{"compound": "bulkward diffusion of F at RuSi(110) with the CsCl structure (Ru/Si termination)", "system": "F coverage 9.6 nm⁻² (7 per cell), least strongly bound atom, lowest-energy subsurface site at depth ≤ 2.15 Å → lowest-energy site at depth 2.15–4.3 Å, others stay on the surface", "method": "r2SCAN+rVV10 on rescaled rev-vdW-DF2 geometries", "remark": "not checked against measurements; a host atom moved far off its site; metastable, as a structure with a displaced host atom lies over 1 eV lower; the saddle leads to a state with a displaced host atom; not the effective barrier, as the route passes a lower minimum that would trap the atom", "energy of the saddle point relative to the starting site (without zero-point energy) [eV]": 0.22}